Calculated properties

hexagonal AlCu$_{2}$Nb (P6$_{3}$/mmc); PET-OMat-S (machine-learned potential); Voigt–Reuss–Hill shear modulus: 60.17 GPa; aggregate Young's modulus Y (VRH): 158.9 GPa; elastic stiffness c11: 222.0 GPa; elastic stiffness c12: 124.6 GPa; elastic stiffness c13: 93.82 GPa; elastic stiffness c33: 259.3 GPa
tetragonal Ru$_{2}$GdSi$_{2}$ (I4/mmm); DFT-PBEsol; cell volume per atom: 16.4 Å³/atom
tetragonal Ga$_{3}$N$_{2}$As (I$\bar{4}$m2); DFT (LDA); incompressibility: 132 GPa
monoclinic AgNiF$_{4}$ (C2/m), constrained to the PdAgF$_{4}$ lattice; DFT-PBEsol (remark: doubtful); spin polarization near E$_{F}$: -57.96 %
orthorhombic C$_{2}$Cl$_{4}$N$_{3}$As (Cmcm), constrained to the C$_{2}$Cl$_{4}$N$_{3}$P lattice; DFT (r2SCAN); electron effective mass m*: 1.29 mₑ
monoclinic Hg$_{3}$SeTe$_{2}$ (Cc); vdW-DF3-opt2 (remark: doubtful: it includes the strain energy of another functional's geometry); heat of formation: -0.08 eV/atom
LaAgO (P4/nmm); r2SCAN+D3(BJ); cell volume per atom: 20.9 Å³/atom
Au6Cd (R-3), on the lattice of Au6Ga; HISS; electronic density of states near the Fermi level (within about 0.2 eV): 0.219 states/eV per atom